amorphous InGaZnO4, In atom (neighbours O at 2.08, 2.09, 2.13, 2.26 and 2.27 Å; nearest metal Zn at 3.10 Å; 2.35 Å from the defect) at an O vacancy (charge +1; the missing O was bonded to 3 In and 1 Zn; nearest metals In at 2.1 Å, In at 2.3 Å, In at 2.4 Å, Zn at 2.4 Å and Zn at 3.0 Å) by LAK on r2SCAN geometries (remark: a learned potential made the glass; it may ionize in a larger cell; this form is never the stable one in HSE06) → local s spin magnetization inside the PAW sphere 0.010 electrons, α minus β p-electron population in the atom's PAW sphere 0.001 electrons, d spin density integrated over the atom's PAW sphere 0.001 electrons
amorphous 1:2:1 indium-gallium-zinc oxide, In atom (neighbours O at 2.10, 2.13, 2.13, 2.20, 2.26 and 2.34 Å; nearest metal Zn at 3.07 Å; 4.94 Å from the defect) at an O vacancy (charge +1; the missing O was bonded to 1 In and 2 Zn; nearest metals Zn at 1.8 Å, In at 1.8 Å, Zn at 1.9 Å, Ga at 3.5 Å and Ga at 3.7 Å) by LAK on r2SCAN geometries (remark: a learned potential made the glass; this form is never the stable one in HSE06) → local s spin magnetization inside the PAW sphere 0.002 electrons, α minus β p-electron population in the atom's PAW sphere 0.001 electrons, d spin density integrated over the atom's PAW sphere 0.000 electrons
a-GaZnO (Ga:Zn = 1:1), O atom (neighbours Ga at 1.85 Å (which has 3 O), Zn at 1.88 Å (3 O), Zn at 1.92 Å (4 O); 3.3 Å from the defect) at an O vacancy (charge +1; the missing O was bonded to 3 Ga; nearest metals Ga at 1.9 Å, Ga at 2.3 Å, Zn at 2.8 Å, Ga at 3.0 Å and Zn at 3.4 Å) by LAK on r2SCAN geometries (remark: a learned potential made the glass; this form is never the stable one in HSE06) → local s spin magnetization inside the PAW sphere 0.007 electrons, α minus β p-electron population in the atom's PAW sphere 0.057 electrons
amorphous 1:3:2 indium-gallium-zinc oxide, Zn atom (neighbours O at 1.90, 1.91, 2.05 and 2.11 Å; nearest metal Ga at 2.69 Å; 1.44 Å from the defect) at an O vacancy (charge +1; the missing O was bonded to 2 Ga and 2 Zn; nearest metals Zn at 1.4 Å, Ga at 1.8 Å, Zn at 2.3 Å, Ga at 2.3 Å and Ga at 3.4 Å) by LAK on r2SCAN geometries (remark: a learned potential made the glass; this form is never the stable one in HSE06) → local s spin magnetization inside the PAW sphere 0.012 electrons, α minus β p-electron population in the atom's PAW sphere 0.024 electrons, d spin density integrated over the atom's PAW sphere 0.028 electrons
a-InZnO (In:Zn = 1:3), Zn atom (neighbours O at 2.01, 2.02, 2.02 and 2.11 Å; H at 1.80 Å; nearest metal Zn at 2.77 Å; 1.8 Å from the defect) at interstitial H (charge 0; as H on metal; nearest metals Zn at 1.8 Å, Zn at 1.8 Å, Zn at 2.4 Å, Zn at 3.0 Å and Zn at 3.1 Å) by LAK on r2SCAN geometries (remark: a learned potential made the glass; the structure isn't a minimum in HSE06; this form is never the stable one in HSE06) → local s spin magnetization inside the PAW sphere -0.003 electrons, α minus β p-electron population in the atom's PAW sphere 0.012 electrons, d spin density integrated over the atom's PAW sphere 0.044 electrons
amorphous 2:3:1 indium-gallium-zinc oxide, In atom (neighbours O at 2.14, 2.14, 2.14, 2.22, 2.24 and 2.32 Å; nearest metal Zn at 3.17 Å; 4.65 Å from the defect) at an O vacancy (charge +1; the missing O was bonded to 1 In, 1 Ga and 1 Zn; nearest metals Ga at 1.7 Å, Zn at 2.0 Å, In at 2.1 Å, In at 3.2 Å and Zn at 3.5 Å) by LAK on r2SCAN geometries (remark: a learned potential made the glass; this form is never the stable one in HSE06) → local s spin magnetization inside the PAW sphere 0.002 electrons, α minus β p-electron population in the atom's PAW sphere 0.001 electrons, d spin density integrated over the atom's PAW sphere 0.000 electrons
a-InZnO (In:Zn = 2:1), In atom (neighbours O at 2.10, 2.12, 2.16, 2.18 and 2.41 Å; nearest metal In at 3.27 Å; 3.98 Å from the defect) at an O vacancy (charge +1; the missing O was bonded to 4 In; nearest metals In at 1.7 Å, In at 2.4 Å, In at 2.5 Å, In at 2.8 Å and Zn at 3.6 Å) by DFT-r2SCAN (remark: a learned potential made the glass; it may ionize in a larger cell; this form is never the stable one in HSE06) → local s spin magnetization inside the PAW sphere 0.004 electrons, α minus β p-electron population in the atom's PAW sphere 0.001 electrons, d spin density integrated over the atom's PAW sphere 0.002 electrons
amorphous Ga2O3, Ga atom (neighbours O at 1.84, 1.87, 1.91, 2.05 and 2.08 Å; nearest metal Ga at 2.97 Å; 3.73 Å from the defect) at an O vacancy (charge +1; the missing O was bonded to 3 Ga; nearest metals Ga at 1.7 Å, Ga at 1.7 Å, Ga at 1.8 Å, Ga at 3.7 Å and Ga at 3.7 Å) by HSE06 on r2SCAN geometries (remark: a learned potential made the glass; this form is never the stable one in HSE06) → local s spin magnetization inside the PAW sphere 0.002 electrons, α minus β p-electron population in the atom's PAW sphere 0.004 electrons, d spin density integrated over the atom's PAW sphere 0.002 electrons
a-InGaO (In:Ga = 1:2), In atom (neighbours O at 2.07, 2.10, 2.11, 2.20 and 2.30 Å; nearest metal Ga at 3.10 Å; 2.27 Å from the defect) at an O vacancy (charge +1; the missing O was bonded to 1 In and 2 Ga; nearest metals Ga at 1.8 Å, Ga at 2.0 Å, In at 2.3 Å, In at 3.3 Å and Ga at 3.5 Å) by DFT-r2SCAN (remark: a learned potential made the glass; it may ionize in a larger cell; this form is never the stable one in HSE06) → local s spin magnetization inside the PAW sphere 0.007 electrons, α minus β p-electron population in the atom's PAW sphere 0.004 electrons, d spin density integrated over the atom's PAW sphere 0.002 electrons
amorphous 2:2:1 indium-gallium-zinc oxide, Ga atom (neighbours O at 1.85, 1.86, 1.86 and 1.90 Å; nearest metal In at 2.82 Å; 2.33 Å from the defect) at interstitial H (charge 0; as H on metal; nearest metals In at 2.3 Å, Ga at 2.3 Å, In at 2.4 Å, Ga at 2.4 Å and Ga at 2.9 Å) by HSE06 on r2SCAN geometries (remark: a learned potential made the glass; this form is never the stable one in HSE06) → local s spin magnetization inside the PAW sphere -0.004 electrons, α minus β p-electron population in the atom's PAW sphere -0.005 electrons, d spin density integrated over the atom's PAW sphere 0.002 electrons
amorphous 1:3:6 indium-gallium-zinc oxide, Zn atom (neighbours O at 1.92, 2.00 and 2.07 Å; nearest metal Ga at 2.89 Å; 1.8 Å from the defect) with the most spin in its sphere at an O vacancy (charge +1; the missing O was bonded to 1 In, 1 Ga and 2 Zn; nearest metals Zn at 1.8 Å, Zn at 1.9 Å, Ga at 2.3 Å, In at 2.5 Å and Zn at 2.8 Å) by HSE06 on r2SCAN geometries (remark: a learned potential made the glass; this form is never the stable one in HSE06) → local s spin magnetization inside the PAW sphere 0.067 electrons, α minus β p-electron population in the atom's PAW sphere 0.052 electrons, d spin density integrated over the atom's PAW sphere 0.001 electrons
a-InZnO (In:Zn = 1:5), In atom (neighbours O at 2.08, 2.09, 2.13, 2.14 and 2.18 Å; nearest metal Zn at 2.85 Å; 5.18 Å from the defect) at an O vacancy holding one H (charge 0; as H on metal; the missing O was bonded to 2 In and 1 Zn; nearest metals In at 2.3 Å, Zn at 2.5 Å, Zn at 2.6 Å, In at 2.7 Å and In at 2.8 Å) by LAK on r2SCAN geometries (remark: a learned potential made the glass; the structure isn't a minimum in HSE06; this form is never the stable one in HSE06) → local s spin magnetization inside the PAW sphere 0.003 electrons, α minus β p-electron population in the atom's PAW sphere 0.003 electrons, d spin density integrated over the atom's PAW sphere 0.001 electrons
amorphous 2:1:3 indium-gallium-zinc oxide, O atom (neighbours Zn at 1.91 Å (which has 3 O), Zn at 1.92 Å (5 O), Zn at 1.96 Å (5 O), Zn at 2.36 Å (4 O); 2.6 Å from the defect) at interstitial H (charge 0; as H on metal; nearest metals Zn at 1.7 Å, Zn at 1.8 Å, Zn at 2.1 Å, Zn at 3.5 Å and Ga at 3.5 Å) by HSE06 on r2SCAN geometries (remark: a learned potential made the glass; the structure isn't a minimum in HSE06; this form is never the stable one in HSE06) → local s spin magnetization inside the PAW sphere 0.004 electrons, α minus β p-electron population in the atom's PAW sphere 0.134 electrons
amorphous 2:1:1 indium-gallium-zinc oxide, In atom (neighbours O at 2.12, 2.13, 2.15, 2.16 and 2.28 Å; nearest metal In at 3.08 Å; 2.23 Å from the defect) at an O vacancy (charge +1; the missing O was bonded to 2 In and 1 Ga; nearest metals In at 1.9 Å, Ga at 2.2 Å, In at 2.2 Å, Zn at 3.8 Å and In at 3.9 Å) by HSE06 on r2SCAN geometries (remark: a learned potential made the glass; this form is never the stable one in HSE06) → local s spin magnetization inside the PAW sphere 0.004 electrons, α minus β p-electron population in the atom's PAW sphere 0.009 electrons, d spin density integrated over the atom's PAW sphere 0.007 electrons
a-InGaO (In:Ga = 1:5), Ga atom (neighbours O at 1.80, 1.82, 1.85 and 1.90 Å; nearest metal Ga at 3.00 Å; 3.07 Å from the defect) at interstitial H (charge 0; as unbonded H; nearest metals Ga at 2.2 Å, Ga at 2.9 Å, Ga at 3.0 Å, Ga at 3.1 Å and Ga at 3.1 Å) by LAK on r2SCAN geometries (remark: a learned potential made the glass; this form is never the stable one in HSE06) → local s spin magnetization inside the PAW sphere -0.001 electrons, α minus β p-electron population in the atom's PAW sphere -0.001 electrons, d spin density integrated over the atom's PAW sphere 0.000 electrons
amorphous 2:1:2 indium-gallium-zinc oxide, Zn atom (neighbours O at 1.91, 1.96, 2.11 and 2.13 Å; H at 1.68 Å; nearest metal Ga at 2.89 Å; 1.68 Å from the defect) at interstitial H (charge 0; as H on metal; nearest metals Zn at 1.7 Å, Ga at 2.0 Å, In at 2.9 Å, In at 3.0 Å and Ga at 3.2 Å) by DFT-r2SCAN (remark: a learned potential made the glass; the structure isn't a minimum in HSE06; this form is never the stable one in HSE06) → local s spin magnetization inside the PAW sphere -0.002 electrons, α minus β p-electron population in the atom's PAW sphere 0.010 electrons, d spin density integrated over the atom's PAW sphere 0.081 electrons